Relaxed structures from a DFT study of the gas-phase insertion Ta(CH3)3Cl2 + SiCl2 → Ta(SiCl3)(CH3)3Cl

They can include metastable forms and fragments. Learned potentials proposed many of the starting structures.

A free molecule (3 C, 4 Cl, 9 H, 1 Si and 1 Ta atoms, singlet), relaxed in ωB97X-D3(BJ):
18
pbc="F F F"
Ta 0.515 0.498 -0.518
C 1.664 0.493 1.262
H 1.953 -0.535 1.542
H 2.577 1.092 1.1
H 1.095 0.927 2.102
C 0.479 -1.297 -1.641
H 1.088 -1.16 -2.552
H 0.891 -2.137 -1.056
H -0.552 -1.558 -1.934
C -1.254 1.663 -0.514
H -2.106 1.09 -0.92
H -1.515 1.981 0.51
H -1.093 2.559 -1.139
Cl 1.871 1.812 -1.883
Cl -0.114 -2.726 1.73
Si -1.038 -1.004 1.043
Cl -1.69 -0.034 2.754
Cl -2.769 -1.665 0.116

The reactants' complex (3 C, 4 Cl, 9 H, 1 Si and 1 Ta atoms, singlet), relaxed in ωB97X-D3(BJ):
18
pbc="F F F"
Ta 0.011 0.438 -0.31
C 2.06 0.704 0.302
H 2.058 1.768 0.617
H 2.785 0.586 -0.516
H 2.392 0.09 1.152
C -1.197 1.948 0.599
H -1.345 2.814 -0.064
H -2.184 1.529 0.861
H -0.721 2.294 1.532
C -1.266 -0.963 -1.313
H -2.191 -0.362 -1.437
H -0.911 -1.264 -2.309
H -1.501 -1.868 -0.735
Cl 0.371 1.616 -2.232
Cl -0.423 -0.723 1.823
Cl -0.445 -3.969 1.183
Si 1.104 -2.592 1.478
Cl 1.402 -2.047 -0.632
